Simulation summary

With DD-r2SCAN, we obtain for an O_C-H_i pair in 4H-silicon carbide (on the quasi-cubic site of C, net spin 1 μB at charge 0 and 0 μB at charge -1, in a metastable form at charge 0) a transition level above valence band (0/-1) of 3.17 eV and a transition level below conduction band (0/-1) of 0.33 eV.